Formula & Space group & Case & Functional & Remark & Result \\
\hline
S-site-doped 2H-MoS$_2$ (P63/mmc) with an atomic ratio Te/(S + Te) of 2.08% (7.7×10²⁰ cm⁻³) & - & layered bulk, neutral dopants in a periodic supercell, undoped r2SCAN+rVV10 lattice parameters, without SOC & TASK on r2SCAN+rVV10 geometries & the same calculation in HSE06 missed its lab check; other states lie between the host-like edges; the band edge that is followed isn't the host's outermost in this method & calculated change in the band gap on doping (between the host-like band edges) -0.042 eV \\
Ge vacancy near the GeO$_2$/Ge(001) interface & - & 3.5 Å into the Ge from interface 1, at a site bonded to 4 Ge & TASK & one site in one model; one charge is only metastable; the same calculation in HSE06 missed its lab check & transition level above valence band of Ge (-3/-4) 1.01 eV \\
RhSi & Pnma & Ag impurity, Δμ$_i$ ≤ 0 and vacancy E$_f$ ≥ 0 as the only bounds on the rich limits, no limits from other compounds & PBEsol on r2SCAN geometries & the same calculation in r2SCAN missed its lab check & equilibrium activation energy of diffusion by Si vacancies, from its most stable site (Rh-rich) 1.95 eV; equilibrium activation energy of diffusion by Si vacancies, from its most stable site (Si-rich) 6.77 eV \\
a-InZnO (In:Zn = 1:2) & - & Zn atom (bonded to 4 O; 3.88 Å from the defect) at interstitial H (charge -1; as H on metal; nearest metals In at 1.8 Å, Zn at 1.9 Å, Zn at 2.1 Å, In at 2.9 Å and In at 2.9 Å) & HSE06 on r2SCAN geometries & such values missed their lab check; a learned potential made the glass; usually not the lowest form at this charge & quadrupole coupling C_Q of ⁶⁷Zn 22.7 MHz \\
bare Ru(0001) & - & ordered monolayer of the phosphonic acid C12H27O3P (R-PO(OH)2 → RPO3H* + ½ H2, R = dodecyl), 3.17 molecules per nm², 1 per cell & rev-vdW-DF2 & not checked against measurements & reaction energy per molecule (from the uncoated surface and the gas, negative if favourable) -2.89 eV; reaction energy per area (from the uncoated surface and the gas, negative if favourable) -9.2 eV/nm²; work function of the uncoated surface 5.34 eV \\
amorphous indium gallium zinc oxide with an atomic ratio of In:Ga:Zn = 3:1:1 & - & H atom (neighbours In at 1.85 Å (which has 5 O), In at 2.03 Å (5 O); nearest O at 2.44 and 2.55 Å) at interstitial H (charge -1; as H on metal; nearest metals In at 1.8 Å, In at 2.0 Å, Ga at 3.2 Å, Zn at 3.3 Å and Ga at 3.5 Å) & HSE06 on r2SCAN geometries & such values missed their lab check, which had only other elements; a learned potential made the glass; usually not the lowest form at this charge & quadrupole coupling C_Q of ²H 0.043 MHz; field-gradient asymmetry η 0.54 \\
amorphous indium gallium zinc oxide with an atomic ratio of In:Ga:Zn = 1:1:4 & - & Zn atom (bonded to 4 O; 3.98 Å from the defect) at an O vacancy (charge +2; the missing O was bonded to 4 Zn; nearest metals Zn at 1.9 Å, Zn at 2.0 Å, Zn at 2.2 Å, Zn at 2.5 Å and Zn at 3.4 Å) & HSE06 on r2SCAN geometries & such values missed their lab check; a learned potential made the glass; includes a lasting rearrangement of the glass & quadrupole coupling C_Q of ⁶⁷Zn 50.2 MHz \\
fluorinated m-HfO$_2$($\bar{1}$11) at a coverage of 18.3 F atoms nm⁻² & - & surface Hf atom (bonded to 3 O and 4 F, and to F of the adsorbate; 2.2 Å below the adsorbate-free surface's top heavy atom) beside intact adsorbed CHF3, adsorption density 0.76 nm⁻² & HSE06 ΔSCF on r2SCAN+rVV10 geometries & its lab check passed, but had no case like this; the surface is metastable, as it has a lower form; its calibration, in a metal, may not carry over; less sure for a transition metal in a compound & core-level Hf 4f7/2 binding energy (from the vacuum level of the adsorbate-free surface, calibrated to one measured line) 25.06 eV \\
lattice diffusion of W in Mo & - & - & GGA-PBEsol & the same calculation in r2SCAN missed its lab check & migration barrier of the pair of substitutional W and a vacancy on Mo sites 1.50 eV \\
cubic Y$_2$O$_3$ & - & Si-Si pair (SiY–SiY), charge +1, spin 1/2, on the Y site with 6 O at a mean 2.28 Å and the Y site with 6 O at a mean 2.28 Å, about C1 symmetry, nucleus: O with 1 Si at 1.66 Å and 3 Y at 2.56 to 2.81 Å, 2.56 Å from the atom with the most spin & PBEsol on HSE06 geometries & this charge is never the stable one & isotropic ¹⁷O hyperfine coupling a -29.9 MHz; axial ¹⁷O hyperfine coupling b (A∥ = a + 2b) -0.94 MHz; quadrupole coupling eQVzz/h of ¹⁷O -3.70 MHz; net spin on the atom (in its Voronoi cell) 0.041 electrons \\
SiO$_2$ on 4H-SiC(0001) and (000-1) & - & Si atom (bonded to 3 O at 1.61 to 1.66 Å and 1 Si at 2.41 Å; 1.3 Å from the defect's centre; 3.6 Å into the amorphous SiO2 from the interface at the Si face (0001) of 4H-SiC) at an O vacancy (charge +2; 2.7 Å into the amorphous SiO2 from the interface at the Si face (0001) of 4H-SiC) in a stack & PBEsol ΔSCF on HSE06 geometries & atoms' shifts narrowly missed their lab check; one small model of the interface; the frozen core made Si's shifts 12% too large in test molecules; not converged with the cell's size & core-level Si 2p binding-energy shift (relative to the same atom without the defect) -0.19 eV; initial-state part of the Si 2p shift (relative to the same atom without the defect) 0.29 eV \\
bare Cu(111) surface & - & reaction MoF6 → MoF5* + F* (dissociative adsorption), 0.88 nm² supercell & r2SCAN+rVV10 & not checked against measurements; the path was followed in a higher electronic state & reaction energy (from the separated reactants to the product) -0.88 eV \\
short-circuited bottom SrRuO$_3$(001) (SrO-terminated) / tetragonal P4mm BaTiO$_3$(001) / top Au(001) capacitor & - & 17 cation planes thick, ending in TiO2, cubic perovskite SrRuO3 and fcc Au strained to fit the film, abrupt single-domain model, polarized away from the top interface, reached by spontaneous reversal from the opposite polarity, at the interface that the polarization points away from & r2SCAN+rVV10 & not checked against measurements & distance from the film's outermost cations to the electrode's first plane 2.53 Å; buckling of the electrode's first plane 0.00 Å; Bader charge of the nearer half of the electrode 0.69 e/nm²; mean Bader charge of the film's outermost O -1.20 e; greatest height of the film's O beyond its outermost cations 0.13 Å \\
Si(100)-(2×1) passivated with one Br per dimer atom, in which 3.4 Br/nm² have been swapped for F & - & 1.18 nm² supercell & rev-vdW-DF2//r2SCAN+rVV10 & r2SCAN+rVV10 missed its lab check on level shifts & shift of the vacuum level from the unmodified surface (against the potential deep in the slab) 0.31 eV \\
reaction Ni(iPr-amd)2* → Ni(CH3CH(CH3)NC(CH2)NCH(CH3)CH3)(iPr-amd)* + H* on Ni/Si-terminated NiSi(111) precovered with 0.6 iPr-amd per nm² & - & 1.54 nm² cell, iPr-amd: N,N'-diisopropylacetamidinate & rev-vdW-DF2 & this method missed its lab check on clean surfaces' barriers; the surface itself rearranges & activation barrier from the adsorbed reactant 1.61 eV \\
single adatom of Sn at a step of type A (square microfacet) on Os(0001) & - & - & transition-state theory on PBEsol with r2SCAN+rVV10's prefactor & the same calculation in r2SCAN+rVV10 missed its lab check on barriers & rate per path of descending the step by a hop (25 °C) 4.3e+10 s⁻¹ \\
single Nb adatom on TiN(111) with 1 ML of O occupying the sites of the next N layer & - & - & transition-state theory on RPBE with r2SCAN+rVV10's prefactor & the same calculation in r2SCAN+rVV10 missed its lab check on barriers; an idealized termination & rate per path of hopping in the easiest direction (25 °C) 1.3e-13 s⁻¹; rate per path of hopping in the easiest direction (100 °C) 2e-08 s⁻¹; rate per path of hopping in the easiest direction (250 °C) 0.016 s⁻¹; rate per path of hopping in the easiest direction (400 °C) 31 s⁻¹ \\
hexagonal La$_2$O$_3$ & - & Y-Y pair (YLa–YLa), charge +1, spin 1/2, about Cs symmetry, nucleus: La with 7 O at 2.33 to 2.93 Å, 2.93 Å from the atom with the most spin & PBEsol on HSE06 geometries & - & net spin on the atom (in its Voronoi cell) 0.000 electrons \\
HfO$_2$:(Ca,W) in the polar Pca2₁ phase, on 3.12% and 3.12% of cation sites respectively & - & mechanically free, single Hf$_{30}$CaWO$_{64}$ SQS, monodomain, long axis as 1, polarization as 3, sign of P taken from the fluorite reference & r²SCAN & not checked against measurements & elastic constant C44 93 GPa; elastic constant C55 86 GPa; elastic constant C66 129 GPa \\
short-circuited CoSi$_2$(001)/Hf$_{0.5}$Zr$_{0.5}$O$_2$(001)/CoSi$_2$(001) capacitor with a ferroelectric Pca2_1 film and Si-terminated electrodes & - & 8 cation planes thick, ordered alloy, fluorite-type CoSi2 strained to fit the film, abrupt single-domain model, polarization counted from cubic fluorite, with 1/2 O added for each outermost cation at its top interface, polarized away from the top interface & RPBE on r2SCAN+rVV10 geometries & the same calculation in HSE06 missed its lab check; the electrode is strained by up to 5.1% & electron barrier (interface that the polarization points away from) 2.29 eV; electron barrier (interface that the polarization points toward) 1.53 eV; hole barrier (interface that the polarization points away from) 1.83 eV; hole barrier (interface that the polarization points toward) 2.60 eV \\
α-cristobalite SiO2(101) with 4.9 single silanols per nm² & - & Cl atom (in Cl3HMoO2; bonded to Mo) of the adsorbed product of the step O-MoCl4* + H2O2 → O-MoCl3(OOH)* + HCl (earlier: MoCl5 binds at O-H and loses Cl as HCl), coverage 0.61 per nm² & r2SCAN ΔSCF on r2SCAN+rVV10 geometries & not checked against measurements; the product may have lower forms & core-level Cl 2p3/2 binding-energy shift (relative to Cl bonded to H in gaseous HCl) -2.47 eV; initial-state part of the Cl 2p3/2 shift (relative to Cl bonded to H in gaseous HCl) 0.02 eV; final-state (screening) part of the Cl 2p3/2 shift (relative to Cl bonded to H in gaseous HCl) -2.49 eV \\
HfZrO$_4$ & Pc & F-W pair (FO–WHf), polar orthorhombic phase, Hf and Zr in alternate (001) planes, charge +1, spin 1, on the O site with 2 Hf and 1 Zr at a mean 2.11 Å, about C1 symmetry, nucleus: O with 1 W at 2.07 Å, 2 Zr at 2.14 to 2.26 Å and 1 Hf at 2.24 Å, 2.07 Å from the atom with the most spin & HSE & - & principal ¹⁷O hyperfine value (smallest in size) -0.37 MHz; principal ¹⁷O hyperfine value (middle in size) -5.05 MHz; principal ¹⁷O hyperfine value (largest in size) 5.79 MHz; core-polarization part of the isotropic ¹⁷O hyperfine coupling 1.85 MHz \\
H interstitial close to the Ge(001)/Al$_2$O$_3$ interface & - & 0.5 Å into the amorphous Al2O3 from interface 2, the lower (001) face of Ge against Al2O3, bonded to 1 O at charge +1, bonded to 1 O at charge -1, Fermi level at the VBM of Ge, against H2 molecules & HSE & one site in one model; not checked against measurements & formation energy (charge +1) -0.84 eV; formation energy (charge 0) 1.02 eV \\
Sb monomer on Pt(100) & - & - & RPBE & the same calculation in r2SCAN+rVV10 missed its lab check on barriers & hopping diffusion barrier in the easiest direction 1.091 eV \\